Calculated properties

Formula & Symmetry & Theory & ΔEf [eV/atom] \\
\hline
CsLaTeSe & R3m, #160 & PBEsol & -1.61 \\
Mg2Pb4S5Se & Pmm2, #25 & PBEsol & -0.80 \\